Simulation summary

* gaseous MeNHNH2, name: methylhydrazine: G0W0@ωB97X-D3(BJ)//ωB97X-D3(BJ) (remark: not checked against measurements) IE of occupied level 8, numbered from the top with degenerate levels merged 21.9 eV, IE of occupied level 9, numbered from the top with degenerate levels merged 25.3 eV, IE of occupied level 10, numbered from the top with degenerate levels merged 30.1 eV
* monoclinic zirconium dioxide, Al-Ta pair (Al_Zr–Ta_Zr), charge -1, spin 1/2, about C1 symmetry, nucleus: Zr with 7 O at 2.04 to 2.28 Å, 3.4 Å from the atom with the most spin: PBEsol on HSE06 geometries (remark: hardly checked against measurements for such a metal; the isotropic part is numerically unsure by about 3 MHz; the isotropic part lacks core polarization) a_iso(⁹¹Zr) -12.4 MHz